a CoTiRhSe4(010) slab (space group Cm, no. 8) (8.7 Å thick film) was studied in DFT (r2SCAN), where its E_surf equals 0.8 J m⁻².